Simulation summary

| Compound | Symmetry | Theory | Atomic volume [Å^3/atom] |
|---|---|---|---|
| In2Al2PAs3 | Cm | r²SCAN | 24.8 |
| Cu2In4BiSbTe4 | C222 | mBEEF | 32.4 |
| AlIn3N2PAs | No. 1 | r²SCAN | 19.0 |
| Mg2Sb2S4BrCl | Cm | HSE06 | 23.5 |